Computed values

| Crystal | System | Functional | d_min(Co–Co) [Å] | d_max(Co–Co) [Å] | Co–O bond length to the adsorbate [Å] |
|---|---|---|---|---|---|
| uncovered (0001) face of cobalt | surface Co atom (bonded to 9 Co, and to O of the adsorbate; 0.1 Å above the adsorbate-free surface's top heavy atom) beside intact adsorbed H2O, adsorbed at an areal density of 1.19/nm² | r²SCAN+rVV10 | 2.48 | 2.49 | 2.17 |